First-principles data

When the (11-20) surface of CaZnPH (P63mc) (7.9 Å film) is calculated with hybrid DFT (HSE06), the surface energy γ is 0.74 J/m2.
When the (010) surface of imiterite (Ag2HgS2) (P21/c) (7.9 Å film) is calculated with DFT (r2SCAN), the surface energy γ is 0.50 J/m2.
When a (1 0 0)-oriented Sc5SiSe4 surface (I4/m) (12.8 Å thick) is calculated with DFT (r2SCAN), the surface energy γ is 0.96 J/m2.
When a (11-20)-oriented C40 titanium disilicide surface (P6222) (8.6 Å thick) is calculated with DFT (LDA) (remark: doubtful: it includes the strain energy of another functional's geometry), the surface energy γ is 2.11 J/m2.
When the (0 1 0) surface plane of iridium(IV) fluoride (IrF4) (Fdd2) (11.9 Å thick) is calculated with DFT-PBEsol, the surface energy γ is 0.61 J/m2.
We ran hybrid DFT (HSE06) on a (11-20)-oriented AlAgZr surface (P-6m2) (11.2 Å thick) (remark: doubtful: it includes the strain energy of another functional's geometry) and found that its surface energy γ is 1.70 J/m2.
When the (010) surface of Pt3Cu7 (C2/m) (7.5 Å film) is calculated with DFT-PBEsol, the surface energy γ is 2.02 J/m2.
We ran HISS on a (0 1 0)-oriented VTi2Si3 surface (Amm2) (7.5 Å thick) (remark: doubtful: it includes the strain energy of another functional's geometry) and found that its surface energy γ is 2.35 J/m2.
We ran DFT-PBEsol on a (1 1 0)-oriented SnGe2Se2Te surface (Cmc21) (11.4 Å thick) and found that its surface energy γ is 0.16 J/m2.
We ran PET-OMAD-S (machine-learned potential) on a (1 0 1)-oriented MoNbN surface (P4/nmm) (11.4 Å thick) and found that its surface energy γ is 3.02 J/m2.
We ran PET-MAD-S 1.6 (machine-learned potential) on a (1 1 0)-oriented half-Heusler RhTiSb surface (10.7 Å thick) and found that its surface energy γ is 1.78 J/m2.
When a (1 1 0)-oriented Sn4Ni2Pd surface (C2/m) (3.9 Å thick) is calculated with DFT (r2SCAN), the surface energy γ is 1.06 J/m2.